{"formula": "V_O in amorphous In-Ga-Zn-O (In:Ga:Zn = 2:1:3 at. ratio)", "case": "mean across sites", "xc": "HSE06 hybrid DFT", "remark": "a learned potential made the glass; not checked against measurements", "lowest single-hop barrier, charge +2, vacancy moving [eV]": 0.61}
{"formula": "amorphous In-Ga-Zn-O (In:Ga:Zn = 4:2:3)", "case": "O atom (bonded to 2 Ga and 2 Zn; 3.05 Å from the defect) at an O vacancy holding one H (charge -1; as H on metal; the missing O was bonded to 2 In and 2 Zn; nearest metals In at 1.7 Å, In at 2.1 Å, Zn at 2.3 Å, Zn at 2.3 Å and In at 3.2 Å)", "xc": "r2SCAN meta-GGA", "remark": "not checked against measurements; a learned potential made the glass; metals trap two of the electrons, and in HSE06 such forms are almost never as stable as charge +1; without the cell's charged background, about 0.2 eV higher per unit of positive charge; with the core hole its sign may differ", "O 1s BE shift (initial state only) vs. mean O BE of the defect-free film [eV]": 0.29, "ΔEB(O 1s, initial state) with respect to the same site in the defect-free cell [eV]": 0.10}
{"formula": "Rh(CH2CHCH2)(ads) → Rh(CH2CHCH)(ads) + H(ads) on the Rh(100) surface", "xc": "rev-vdW-DF2", "remark": "this method missed its lab check", "activation barrier relative to the adsorbed reactant [eV]": 0.35}
{"formula": "IrO2", "sg": "P42/mnm", "case": "Sn migration by the interstitial mechanism", "xc": "PBEsol on r²SCAN geometries", "remark": "not checked against measurements", "energy barrier for migration parallel to [001] [eV]": 0.82, "migration barrier in all three dimensions [eV]": 1.89, "transition-state solution energy of Sn, highest saddle, vs. elemental bulk Sn [eV]": 5.48, "E_int − E_min, with E_int for the true interstitial and E_min for the lowest-energy form, on a host site [eV]": 0.00, "Em for the direct interstitial mechanism, solute never residing on a host site [eV]": 0.82}
{"formula": "Si", "case": "Cl interstitial paired with a substitutional As dopant, spin-polarized, total moment 1 μB at charge state +1 and 0 μB at charge state 0, not the lowest-energy structure but a metastable one at charge state 0", "xc": "HISS", "remark": "one charge is never the lowest (negative U); such values missed their lab check", "E_rel (q = +1, from the q = 0 geometry) [eV]": 0.33, "E_rel (q = 0, from the q = +1 geometry) [eV]": 0.24}
{"formula": "bare rutile SnO2(110)", "case": "ordered monolayer of the phosphonic acid C2H7O3P (R-PO(OH)2 → RPO3H* + H*, R = ethyl, H* on a surface anion)", "xc": "BEEF-vdW on rev-vdW-DF2 geometries", "remark": "not checked against measurements; sensitive to the slab's thickness; a small difference, which magnifies errors; at one density or more, not every molecule is bonded to the surface; at one density or more, a proton has passed between the heads, so the equation gives their average form", "differential reaction energy per molecule from 3.11 to 4.66 molecules/nm² (negative = favorable) [eV]": -0.8}
{"formula": "an As vacancy near the interface of pseudomorphic Al0.25Ga0.75As on GaAs(001)", "case": "3.5 Å into the GaAs from interface 1, at a site bonded to 4 Ga", "xc": "HSE06 hybrid DFT", "remark": "one site in one model", "total spin magnetization in charge state -1 [Bohr magnetons]": 0.00, "smallest Ga-Ga interatomic distance across the vacant site (charge state -1) [Å]": 2.79}
{"formula": "amorphous In-Ga-Zn-O (In:Ga:Zn = 1:4:1)", "case": "O atom (bonded to 1 In and 2 Ga; 3.08 Å from the defect) at an O vacancy holding one H (charge -1; as H on metal; the missing O was bonded to 3 Ga and 1 Zn; nearest metals Ga at 1.5 Å, Ga at 1.8 Å, Zn at 2.2 Å, Ga at 2.4 Å and Zn at 3.4 Å)", "xc": "r2SCAN meta-GGA", "remark": "such values missed their lab check; a learned potential made the glass; it may ionize in a larger cell; metals trap two of the electrons, and in HSE06 such forms are almost never as stable as charge +1", "oxygen-17 quadrupolar coupling C_Q [MHz]": 5.26, "η (EFG)": 0.26}
{"formula": "amorphous InGaZnO4 of low density (4.75 g/cm³)", "case": "O atom (neighbours In at 2.08 Å (which has 4 O), In at 2.09 Å (5 O), In at 2.13 Å (3 O); 2.43 Å from the defect) at an O vacancy (charge 0; the missing O was bonded to 2 In and 1 Ga; nearest metals In at 1.5 Å, Ga at 1.7 Å, Zn at 2.5 Å, In at 2.7 Å and Ga at 3.0 Å)", "xc": "HSE06 on r²SCAN geometries", "remark": "such values missed their lab check; a learned potential made the glass; includes a lasting rearrangement of the glass", "oxygen-17 quadrupolar coupling C_Q [MHz]": 5.91, "η (EFG)": 0.36}
{"formula": "splitting of the silicon model compound SiH2(SiH3)-SiH3 at the Si-Si bond by the OH⁻ anion in water", "case": "4 extra explicit H2O, [etchant] = 1 M, associative pathway", "xc": "ωB97M-V/SMD//B3LYP-D4", "remark": "this method missed its lab check", "ΔE_elec of the product complex vs. separated reactants [kJ/mol]": -121.5}
{"formula": "amorphous In-Ga-Zn-O (In:Ga:Zn = 1:3:6)", "case": "O atom (bonded to 2 In and 2 Zn at 1.97 to 2.12 Å), quenched structure 6, no defects", "xc": "HSE06 on r²SCAN geometries", "remark": "such values missed their lab check; a learned potential made the glass", "oxygen-17 quadrupolar coupling C_Q [MHz]": -2.85}
{"formula": "amorphous In-Ga-Zn oxide (In:Ga:Zn = 2:3:1)", "case": "O atom (neighbours Ga at 1.85 Å (which has 4 O), Zn at 2.11 Å (5 O), In at 2.13 Å (6 O), In at 2.24 Å (6 O)), defect-free, quenched sample 3, 1 eV broadening, energy scale calibrated to ZnO's measured peak", "xc": "r²SCAN with half a core hole", "remark": "such values missed their lab check; a learned potential made the glass", "rising-edge energy at 0.25 Mb in the O K-edge absorption spectrum [eV]": 532.38, "intensity-weighted mean energy of the O K-edge absorption (528–548 eV) [eV]": 539.04, "energy of the 1st of 3 peaks in the oxygen K-edge X-ray absorption spectrum [eV]": 535.1, "energy of the 2nd of 3 maxima in the oxygen K-edge X-ray absorption spectrum [eV]": 540.2, "oxygen K-edge NEXAFS peak position (3rd peak out of 3) [eV]": 545.3}
{"formula": "a-InZnO (In:Zn = 2:1)", "case": "O atom (bonded to 4 In; 2.77 Å from the defect) at an O vacancy holding one H (charge +1; as H on metal; the missing O was bonded to 3 In and 1 Zn; nearest metals In at 2.1 Å, In at 2.2 Å, In at 2.5 Å, Zn at 2.7 Å and In at 3.6 Å)", "xc": "LAK on r²SCAN geometries", "remark": "such values missed their lab check; a learned potential made the glass; includes a lasting rearrangement of the glass", "oxygen-17 quadrupolar coupling C_Q [MHz]": 1.96}
{"formula": "amorphous In-Zn oxide (In:Zn = 1:5)", "case": "O atom (bonded to 1 In and 3 Zn at 1.93 to 2.29 Å) (the lower in coupling of 2 such), defect-free, quenched sample 3", "xc": "r2SCAN meta-GGA", "remark": "such values missed their lab check; a learned potential made the glass; the sign means little, as η is near 1", "oxygen-17 quadrupolar coupling C_Q [MHz]": -2.26, "η (EFG)": 0.94}
{"formula": "NiAl", "sg": "Pm-3m", "case": "N at a vacancy of Ni near Ni on Al's site", "xc": "r²SCAN + defect scattering theory", "remark": "not checked against measurements", "residual resistivity increase per at.% of defects, dilute limit [μΩ cm per at.%]": 17.5}
{"formula": "pristine NiSi(010) in the Pnma setting with b as the smallest lattice parameter", "case": "surface Ni atom (bonded to 5 Si, and to B of the adsorbate; 0.1 Å below the adsorbate-free surface's top heavy atom) beside intact adsorbed BH3, areal coverage of 0.89 per square nanometer", "xc": "PBEsol ΔSCF on r²SCAN+rVV10 geometries", "remark": "its lab check passed, but had no case like this; the thin slab distorts; the surface is metastable, as it has a lower form; its calibration, in a metal, may not carry over", "EB(Ni 2p3/2) (EF = 0, calibrated to one experimental line) [eV]": 853.09}
{"formula": "F at the Σ17 (530)[001] symmetric tilt grain boundary in bcc W", "case": "substituting for W, 1.14 solute atoms per nm²", "xc": "r²SCAN + Landauer transport", "remark": "this method missed its lab check on pure metals' clean boundaries; may not be converged", "change in specific resistance relative to the clean grain boundary [fΩ m²]": -0.13, "RA product [fΩ m²]": 1.41, "mean electron reflectance [%]": 54.2, "G/A (Landauer) [×10¹⁵ S/m²]": 0.3842}
{"formula": "added Au atom in a-Ta39Al14N47", "case": "relaxed from the largest voids, site-averaged", "xc": "r2SCAN meta-GGA", "remark": "a learned potential made the glass", "net atomic charge of Au from Bader analysis, saddle point of the easiest hop [e]": -0.88, "volume assigned to gold by Bader partitioning at the transition state of the lowest-activation-energy hop [Å^3]": 22.6, "magnetic moment on Au at the transition state for the lowest-energy-barrier hop [Bohr magnetons]": 0, "d_min(Au–X), X = any atom, at the lowest-energy-barrier saddle point [Å]": 2.38}
{"formula": "bare θ-TaN(0001), ending in Ta", "case": "surface Ta atom (bonded to 3 N, and to 2 O and C of the adsorbate; 0.1 Å above the adsorbate-free surface's top heavy atom) beside reacted HCOOH (split into CH2O (on Ta) and O (on Ta)), coverage 1.12 per nm²", "xc": "RPBE ΔSCF on r²SCAN+rVV10 geometries", "remark": "its lab check passed, but had no case like this; the surface is metastable, as it has a lower form; other products may be lower", "binding energy offset of the tantalum 4f7/2 photoemission peak from the substrate's own peak [eV]": -0.14}
{"formula": "gaseous CoCp(C2Me2)", "case": "name: (2-butyne)(cyclopentadienyl)cobalt", "xc": "PBE0-D3(BJ)//ωB97X-D3(BJ)", "remark": "not checked against measurements", "vertical detachment energy of the anion [eV]": 0.69}
{"formula": "α-quartz SiO2", "sg": "P3221", "case": "Zr on Si's site next to interstitial O, charge +1, spin 1/2, about C1 symmetry, nucleus: Si with 4 O at 1.60 to 1.63 Å, 4.16 Å from the atom with the most spin", "xc": "PBEsol on HSE06 geometries", "∫(ρ↑ − ρ↓) dV over the atom's Voronoi cell [electrons]": 0.000}
{"formula": "InAl3P4", "sg": "P-43m", "case": "interstitial N, an ordered alloy", "xc": "r2SCAN meta-GGA", "remark": "the spin is unsure; a lower state may be missing", "number of singly occupied orbitals in the +2 charge state": 1, "number of singly occupied orbitals in the +1 charge state": 0.0, "number of singly occupied orbitals in the 0 charge state": 1, "number of singly occupied orbitals in the -1 charge state": 0.0, "μ_N in the PAW sphere at defect charge state q = +2 [Bohr magnetons]": 0.24, "μ_N in the PAW sphere at defect charge state q = 0 [Bohr magnetons]": 0.09}
{"formula": "clean Ir(111)", "case": "ordered monolayer of the phosphonic acid C7H9O3P (R-PO(OH)2 → RPO3H* + ½ H2, R = benzyl), coverage 4.49 molecules nm⁻², 2 per surface cell", "xc": "rev-vdW-DF2", "remark": "this kind of calculation missed its lab check", "adlayer thickness from the outermost atom of the uncoated surface to that of the adsorbates, disregarding hydrogen [Å]": 7.7}
{"formula": "Ga1 Sb1", "sg": "F-43m, cubic", "case": "pure shear stress on the (111) plane in the [11-2] direction", "xc": "r2SCAN meta-GGA", "change in volume when sheared to 21% strain [%]": -0.8, "change in volume when sheared to 24.5% strain [%]": -1.3, "change in volume when sheared to 28% strain [%]": -1.8, "change in volume when sheared to 31.5% strain [%]": -2.5, "change in volume when sheared to 35% strain [%]": -3.3}
{"formula": "Li substituting for W in amorphous W64B20N16", "case": "mean value over the sites sampled", "xc": "PBEsol on r²SCAN geometries", "remark": "not checked against measurements; a learned potential made the glass", "substitution energy with bulk Li and bulk W as reference states [eV]": 0.57}
{"formula": "non-crystalline As2Se3", "case": "reaction Se-Se + H2 → Se-H + H-Se of one molecule with one Se-Se bond, at one 2.37 Å bond picked for a low product, with the attacked Se bonded to 1 Se and 1 As, and the leaving Se to 1 Se and 1 As at an angle of 97° to the bond", "xc": "PBE0-D3(BJ) on r²SCAN+rVV10 geometries", "remark": "barely checked against measurements; a learned potential made the glass; other bonds change too; probably about 0.2 eV too low, to judge by coupled cluster on molecules", "relative TS energy ΔETS (w.r.t. the gas-phase reactant and guest-free glass) [eV]": 1.94, "ETS − E(lowest state of the molecule beside the bond) [eV]": 1.84}
{"formula": "non-crystalline GeS2", "case": "reaction Ge-S + H2 → Ge-H + H-S of one molecule with one Ge-S bond, activated complex for one scissile bond (2.25 Å, chosen for a low TS), attacked Ge center bound to 4 S, leaving-group S to 2 Ge at 104° to the scissile bond", "xc": "r²SCAN+rVV10", "remark": "a learned potential made the glass; other bonds change too; the highest of 2 saddles; a higher saddle may lie on the way", "q_Bader(attacked Ge) [e]": 1.38, "AIM charge on the departing sulfur atom [e]": -0.72, "net atomic charge of the molecule's attacking H from Bader analysis [e]": -0.10, "Bader effective charge of the H atom that undergoes transfer [e]": 0.10}
{"formula": "GaN, layered hexagonal, buckling suppressed by constraint, cation-site dopants Zn (25%) and W (8.33%)", "case": "relaxed lattice parameters and positions (zero stress), one Ga32Zn12W4N48 SQS, no configurational averaging", "xc": "HSE06 on r²SCAN+rVV10 geometries", "remark": "this method missed its lab check; a structure has almost no gap, so the k-mesh may be too coarse", "computed bandgap energy (counting any defect levels) [eV]": 0.42}
{"formula": "interstitial H in amorphous In-Ga-Zn oxide (In:Ga:Zn = 5:1:6)", "case": "162-atom sample no. 3", "xc": "r²SCAN + transition-state theory", "remark": "a learned potential made the glass; the activation energy is too high, to judge by measurements", "log10 of the diffusion prefactor in cm²/s (charge +1, 100 to 400 °C)": -0.9}
{"formula": "HfZrO4", "sg": "Pc", "case": "Rh on Hf's site, polar orthorhombic phase, Hf and Zr in alternate (001) planes, charge +1, spin 1, about C1 symmetry, nucleus: O with 1 Rh at 1.95 Å, 1 Hf at 2.07 Å and 1 Zr at 2.22 Å, 1.95 Å from the atom with the most spin", "xc": "PBEsol on HSE06 geometries", "¹⁷O A_iso [MHz]": -4.00, "¹⁷O dipolar hyperfine coupling T (A∥ = a_iso + 2T) [MHz]": -6.71, "¹⁷O nuclear quadrupole coupling e²Qq/h [MHz]": -5.72, "∫(ρ↑ − ρ↓) dV over the atom's Voronoi cell [electrons]": 0.079}
{"formula": "monoclinic Ga2O3", "case": "Ga vacancy paired with substitutional Hf on the Ga site, first Ga site 4-coordinate by O, mean 1.84 Å, second Ga site 4-coordinate by O, mean 1.84 Å, spin-only moments 1 μB (charge -1) and 0 μB (charge -2), charge -2 in a higher-lying local minimum", "xc": "DD-r²SCAN", "remark": "it has rearranged away from the named sites; one charge is never the lowest (negative U); such values missed their lab check", "0 K emission peak width (FWHM) for capture of a CBM electron by the -1 charge state [eV]": 0.58}
{"formula": "gas-phase dissociation Te(tBu)Cl⁺ → Te(tBu) + Cl⁺", "xc": "ωB97M-V//ωB97X-D3(BJ)", "remark": "not checked against measurements", "E_diss at 0 K [eV]": 7.72}